DFT results

With DFT (r2SCAN), we obtain for IrSbAs (P21/c) a volume per atom of 19.9 Å³/atom.
Calculations on TlN2O6 (P1) with DFT (r2SCAN) yield a splitting of the top two valence bands of 0.08 eV.
With r2SCAN+rVV10, we obtain for ZnIBr<sub>2</sub> (P1, triclinic) a nearest-neighbour Zn–Br distance of 2.39 angstrom, a nearest-neighbour Zn–I distance of 2.62 angstrom and a smallest iodine–iodine separation d<sub>min</sub> of 2.84 angstrom.
Calculations on MgLi<sub>2</sub>N<sub>2</sub>H<sub>2</sub> (Pbcn, orthorhombic) with DFT (r2SCAN) yield a volume per atom of 9.0 Å³/atom.
With DFT (r2SCAN), we obtain for YZr3 (Pmmn) an Y 4d projected DOS at the Fermi level (states/eV per Y atom) of 0.46 and a Zr 4d projected DOS at the Fermi level (states/eV per Zr atom) of 0.74.
Calculations on Mg<sub>3</sub>AgSe<sub>4</sub> (Pm-3m, cubic) with DFT (r2SCAN) yield a bare plasma frequency ω<sub>pl</sub> of 3.24 eV, an rms electron group velocity at E<sub>F</sub> of 7.17 ×10⁵ m/s and a ρ<sub>0λ</sub> product of 34.2 ×10⁻¹⁶ Ω m².
Calculations on AuAg<sub>2</sub>AsS<sub>4</sub> (I-4, tetragonal) with DFT (r2SCAN) yield a hole eff. mass (ab plane) of 0.81 m_0 and an effective hole mass along the crystallographic c axis of 0.69 m_0.
With r2SCAN+rVV10, we obtain for Np<sub>2</sub>CsCl<sub>6</sub> (C2/m, monoclinic) a net magnetization of 1.00 μB/atom.
With DFT (r2SCAN), we obtain for grossite (Al<sub>4</sub>CaO<sub>7</sub>) an Al 3p orbital occupancy per atom of 0.7, a mean energy of the filled aluminum 3p states measured from the valence band edge of -3.06 eV, an O 2p orbital occupancy per atom of 5.2 and a mean energy of the filled oxygen 2p states measured from the valence band edge of -2.04 eV.
With DFT (r2SCAN), we obtain for NaCl-type PaN a 400–700 nm absorption cross section per volume of a sphere in water in the small-particle limit of 24 μm²/μm³ and a 700–1350 nm absorption cross section per volume of a sphere in water in the small-particle limit of 7.8 μm²/μm³.
Calculations on Ta<sub>2</sub>NiCaN<sub>4</sub> (Cmcm, orthorhombic) with DFT (r2SCAN) yield an average Ca Bader charge of 1.48 e, an average Ni Bader charge of 0.42 e, an average Ta Bader charge of 2.39 e and an average N Bader charge of -1.67 e.
Calculations on RePmCaN<sub>4</sub> (P2<sub>1</sub>/m, monoclinic) with DFT (r2SCAN) yield a m<sub>e</sub>* of 1.40 m_0.
With DFT (r2SCAN), we obtain for Yb<sub>2</sub>Se<sub>3</sub>O<sub>12</sub> (P2<sub>1</sub>/c, monoclinic) a net magnetization of 0.12 μB/atom.
Calculations on Y<sub>6</sub>C<sub>3</sub>TeS<sub>2</sub> (C2/m, monoclinic) with DFT (r2SCAN) yield a reflectivity for light of wavelength 450 nm of 30 %, a reflectivity for light of wavelength 550 nm of 33 %, a reflectivity for light of wavelength 633 nm of 33 % and a reflectivity for light of wavelength 650 nm of 34 %.
With DFT (r2SCAN), we obtain for InCu<sub>3</sub>Y<sub>4</sub> (Pmm2, orthorhombic) a ΔE<sub>f</sub> of -0.29 eV atom⁻¹.
Calculations on PdSrAsO<sub>6</sub> (P312, trigonal) with DFT (r2SCAN) yield a Sr 4d projected DOS at the Fermi level (states/eV per Sr atom) of 0.020, a Pd 4d projected DOS at the Fermi level (states/eV per Pd atom) of 0.64, an As 4s projected DOS at the Fermi level (states/eV per As atom) of 0.003, an As 4p projected DOS at the Fermi level (states/eV per As atom) of 0.011 and an O 2p projected DOS at the Fermi level (states/eV per O atom) of 0.36.
With r2SCAN+rVV10 shifted to the HSE06 gap, we obtain for Ca(SCN)2·4H2O (P3221) an energy at which direct absorption first reaches 1 per micrometre of 5.71 eV, a calculated optical absorption onset relative to E<sub>g</sub> of 0.05 eV, an energy at which direct absorption first reaches 10 per micrometre of 6.03 eV, a direct absorption coefficient at 589 nm of 0.00 per μm and an ideal solar conversion efficiency of a 0.5 micron thick PV cell without phonon-assisted absorption of 0.0 %.
With r2SCAN+rVV10, we obtain for MgLa<sub>3</sub>Ba<sub>3</sub>Te<sub>8</sub> (R-3m, rhombohedral) a g(E<sub>F</sub>) of 0.27 per eV per atom.
With hybrid DFT (HSE06), we obtain for Ga2SnF8 (P-3m1) a calculated energy band gap of 3.88 eV.
With DFT (r2SCAN), we obtain for AuFe<sub>4</sub>V (F-43m, cubic) an ε<sub>2</sub> at 3 eV excluding the intraband (Drude) term of 17 and an ε<sub>2</sub> at 5 eV excluding the intraband (Drude) term of 7.0.
With r2SCAN+U+rVV10 shifted to the HSE06 gap, we obtain for Cs2SrFeBr6 (C2/m) a static refractive index n(0) of 1.77, a high-frequency relative permittivity of 3.15, an index of refraction at 589 nm of 1.81, a Δn(λ → ∞) of 0.025, a Δn at 589 nm of 0.028 and an Abbe number V<sub>d</sub> of 31.
With DFT (r2SCAN), we obtain for Ti<sub>3</sub>CrCu<sub>2</sub>S<sub>8</sub> (R-3m, rhombohedral) a net magnetization of 0.05 μB/atom.
With DFT (r2SCAN), we obtain for Cu<sub>3</sub>Se<sub>2</sub>O<sub>6</sub>Cl<sub>2</sub> (P-1, triclinic) a m<sub>e</sub>* of 8.50 m_0.
With DFT (r2SCAN), we obtain for IrMoNbHf (F-43m, cubic) a Hf 5d projected DOS at the Fermi level (states/eV per Hf atom) of 0.16, a Nb 4d projected DOS at the Fermi level (states/eV per Nb atom) of 0.27, a Mo 4d projected DOS at the Fermi level (states/eV per Mo atom) of 0.24 and an Ir 5d projected DOS at the Fermi level (states/eV per Ir atom) of 0.14.